{"formula": "fergusonite yttrium niobate", "case": "Cl at the O position (Cl(O))", "xc": "the study of a defect in HSE06 (with r²SCAN's lattice and size correction)", "defect's donor level by HSE06, below the conduction-band bottom [eV]": 1.38, "defect's acceptor level by HSE06, above the valence-band top [eV]": 4.11, "defect's deepest level by HSE06, from the nearer band edge [eV]": 1.38}